DFT results

HfZr2TiO8 in C222, +3% biaxial strain in the (010) plane, other dimensions held
functional: DFT (PBEsol)
mean clamped-ion dielectric constant: 4.926
long-wavelength refractive index n∞ averaged over polarisation directions: 2.220

Ag2UO4 in #65
functional: DFT (PBEsol)
remark: doubtful
mean clamped-ion dielectric constant: 6.102
long-wavelength refractive index n∞ averaged over polarisation directions: 2.470

NaTlZn2P2 in #164
functional: DFT (PBEsol)
remark: doubtful
mean clamped-ion dielectric constant: 13.04
long-wavelength refractive index n∞ averaged over polarisation directions: 3.611

Cd6SSe2Te3 in #25
functional: r2SCAN meta-GGA
remark: doubtful
mean clamped-ion dielectric constant: 7.012
long-wavelength refractive index n∞ averaged over polarisation directions: 2.648

rock-salt BaS in #225
functional: DFT (PBEsol)
mean clamped-ion dielectric constant: 5.004
long-wavelength refractive index n∞ averaged over polarisation directions: 2.237
Δn (ne − no): 0.000
observed: electronic permittivity = 4.64 (rock-salt), refractive index = 2.155 (at 589 nm, 298 K)

K2O in #166
functional: DFT (PBEsol)
remark: doubtful
mean clamped-ion dielectric constant: 3.490
long-wavelength refractive index n∞ averaged over polarisation directions: 1.868

RbMg4PAs2 in P4/mmm
functional: DFT (PBEsol)
remark: doubtful
mean clamped-ion dielectric constant: 7.546
long-wavelength refractive index n∞ averaged over polarisation directions: 2.747

Ba2PbTiO6 in #225
functional: DFT (PBEsol)
mean clamped-ion dielectric constant: 6.086
long-wavelength refractive index n∞ averaged over polarisation directions: 2.467
Δn (ne − no): 0.000
minimum optical phonon frequency ω_min at the Γ point (imaginary modes negative): 42.51 cm-1

BaSrSbI in #160
functional: DFT (PBEsol)
remark: doubtful
mean clamped-ion dielectric constant: 7.008
long-wavelength refractive index n∞ averaged over polarisation directions: 2.647

SrGe2Te3 in Immm
functional: EV93
remark: doubtful
mean clamped-ion dielectric constant: 24.35
long-wavelength refractive index n∞ averaged over polarisation directions: 4.934

InGaCdO4 in #160
functional: DFT (PBEsol)
remark: doubtful
mean clamped-ion dielectric constant: 5.416
long-wavelength refractive index n∞ averaged over polarisation directions: 2.327

zinc-blende BeO
functional: DFT (PBEsol)
mean clamped-ion dielectric constant: 3.134
long-wavelength refractive index n∞ averaged over polarisation directions: 1.770
Δn (ne − no): 0.000
observed: BeO (P63mc): electronic permittivity = 2.95 (square of refractive index), size of the birefringence = 0.014 (single crystal); BeO (bromellite (wurtzite type), P63mc): refractive index = 1.719 (at 589 nm)

Rb2PbHfSe4 in P2/m
functional: DFT (PBEsol)
remark: doubtful
mean clamped-ion dielectric constant: 8.139
long-wavelength refractive index n∞ averaged over polarisation directions: 2.853

CaBi2S4 in #97
functional: AK13
mean clamped-ion dielectric constant: 8.918
long-wavelength refractive index n∞ averaged over polarisation directions: 2.986

cubic BaZrO3, -3% biaxial strain in the (110) plane, other dimensions held
functional: DFT-LDA
mean clamped-ion dielectric constant: 4.932
long-wavelength refractive index n∞ averaged over polarisation directions: 2.221
observed: unstrained BaZrO3 (Pm-3m): electronic permittivity = 4

ordered RbZn0.5Hg0.5F3 in #225
functional: DFT (PBEsol)
mean clamped-ion dielectric constant: 2.828
long-wavelength refractive index n∞ averaged over polarisation directions: 1.682
Δn (ne − no): 0.000